Crystal  Space group  Method  Result
Na4SnTe4  P212121  r²SCAN+rVV10  calculated E_gap 1.28 eV
MgAu5Bi  P4/mmm  r2SCAN meta-GGA  V/N 20.3 Å^3/atom
Hf3Nb2Ga3  P63/mcm  r2SCAN meta-GGA  DOS(EF) 0.36 per eV per atom
Sr2Ti6O11N2  Cm  r2SCAN meta-GGA  average net Bader charge per Sr atom 1.67 e; average net Bader charge per Ti atom 2.25 e; average net Bader charge per O atom -1.26 e; average net Bader charge per N atom -1.48 e